Computed values

crystal & symmetry & method & result \\
\hline
tetragonal Sr3SnCl8 & I4/mmm, tetragonal & r2SCAN+rVV10 with independent particles and HSE06's gap, at 589 nm & birefringence Δn at 589 nm for a photon energy below the direct gap 0.002; real part of the refractive index at 589 nm (provided the direct gap exceeds the photon energy) 1.89 \\
tetragonal LiBTe2 & I-42d, tetragonal & r2SCAN+rVV10 & net magnetic moment μ 0.0 μ_B/atom \\